Simulation summary

## gaseous MgC11H21NO3 in the saturated vapor over solid Mg2(dmamp)2(acac)2, molecular crystal, space group P-1, 1 formula unit per primitive cell
rev-vdW-DF2 results
remark: this method missed its lab check on differences between like compounds; melting and decomposition are ignored; this method overstates metal-organics' vapor pressures, on average over tenfold; this functional's sublimation energies depend on the pseudopotentials
equilibrium mole fraction at the temperature corresponding to a vapor pressure of 1 mmHg: 5.7e-07